Simulation summary

At the r2SCAN meta-GGA level, orthorhombic CaCu3Al2 [Cmmm] shows an electric field gradient Vzz at Ca of 1.77 ×10²¹ V/m², an electric field gradient asymmetry η at the calcium nucleus of 0.30, an absolute value of the nuclear quadrupole coupling constant of calcium of 1.75 MHz, a highest nuclear quadrupole resonance frequency of calcium of 0.371 MHz, an electric field gradient Vzz at Al of 1.19 ×10²¹ V/m² and an electric field gradient asymmetry η at the aluminum nucleus of 0.61. At the r2SCAN meta-GGA level, the 151Eu Mössbauer spectrum of EuZnB5O10 [P21/c] shows a Eu isomer shift δ (vs. EuF3) of 0.5 mm/s. At the r2SCAN meta-GGA level, orthorhombic magnesium tantalate [Pbcn] shows an E(VB) − E(VB−1) of 0.00 eV. According to r2SCAN meta-GGA, cubic VRuIrZn [F-43m] has a bulk modulus K of 265 GPa.